Simulation summary

Task: estimate the DFT-PBE result for SnF2 in P41212, tetragonal (+2% (110) biaxial strain, out-of-plane dimension fixed).
Answer: static dielectric constant κ 13.1

Task: estimate the MACE-MPA-0 (machine-learned potential) result for 27R-SiC in R3m, rhombohedral (+2.4% (0001) biaxial strain, out-of-plane dimension fixed).
Answer: strain energy 21.61 meV per atom and average in-plane stress (tensile positive) 13.02 GPa

Task: estimate the PBEsol+D3(BJ) result for Cd3ZnS3Se in Pm, monoclinic (remark: doubtful: it includes the strain energy of another functional's geometry).
Answer: formation energy per atom -0.65 eV atom⁻¹

Task: estimate the DFT (LDA) result for Ti3MoN2 in Imm2.
Answer: mean density of states in a window of roughly ±0.2 eV centred on E_F 0.673 states/eV per atom